Simulation summary

When Sb-substituted 2H-MoTe$_{2}$ (P63/mmc, 1% of Te replaced, N_Sb = 2.6×10²⁰ cm⁻³) (bulk layered, fixed cell of the undoped crystal (r2SCAN+rVV10), periodic neutral dopants, 3m site) is calculated with r2SCAN+rVV10 (remark: not checked against measurements), the average distance from Sb to its nearest neighbors is 2.751 Å, the off-centre displacement of antimony is 0.05 Å and the mean nearest-neighbour distance at the substitution site in the pristine host is 2.722 Å.